At the ωB97M-V/SMD//B3LYP-D4 level, the second intermediate of Ga-Sb bond breaking in the aqueous etching of GaSb by H3PO4 (modeled with the Ga(OH)2(H2O)-SbH2 cluster) (3 further explicit waters, etchant at 1 mol/L, a path on which the metal first binds the new group; at this point: with the bond whole and a new group other than water on the metal) shows a Wiberg bond index of the Ga–Sb bond to the leaving group of 0.74, an intrinsic atomic orbital partial charge on the central gallium atom of 1.13 e and an IAO charge q(Sb) of the leaving atom of 0.69 e.